{"formula": "Sr3WO6", "sg": "R-3", "xc": "r2SCAN", "formation energy from the elements [eV atom⁻¹]": -2.97}
{"formula": "CuGaIBr3", "sg": "P1, #1", "xc": "r2SCAN+rVV10", "formation energy from the elements [eV atom⁻¹]": -0.67}
{"formula": "La4Rh3Bi8", "sg": "P-4m2, #115", "xc": "r2SCAN+rVV10", "formation energy from the elements [eV atom⁻¹]": -0.75}
{"formula": "WPd6Cu5", "sg": "Cmmm", "xc": "r2SCAN", "formation energy from the elements [eV atom⁻¹]": -0.07}
{"formula": "Sc4Pd5Ag", "sg": "P4/mmm, #123", "xc": "r2SCAN", "formation energy from the elements [eV atom⁻¹]": -0.80}
{"formula": "TiRhPdCu", "sg": "F-43m, #216", "xc": "r2SCAN", "formation energy from the elements [eV atom⁻¹]": -0.54}
{"formula": "RbAgZnSe2", "sg": "Cmme, #67", "xc": "r2SCAN+rVV10", "formation energy from the elements [eV atom⁻¹]": -0.82}
{"formula": "Ti3Au4Sn4", "sg": "I-42m, #121", "xc": "r2SCAN", "formation energy from the elements [eV atom⁻¹]": -0.35}
{"formula": "Sr3La2UN6", "sg": "C2/m, #12", "xc": "r2SCAN", "formation energy from the elements [eV atom⁻¹]": -1.39}
{"formula": "RbLi2AcBr6", "sg": "R-3", "xc": "r2SCAN+rVV10", "formation energy from the elements [eV atom⁻¹]": -1.97}
{"formula": "CuSe3Br", "sg": "Pmna", "xc": "r2SCAN", "formation energy from the elements [eV atom⁻¹]": -0.19}
{"formula": "Y3ScSn2C", "sg": "Immm, #71", "xc": "r2SCAN", "formation energy from the elements [eV atom⁻¹]": -0.89}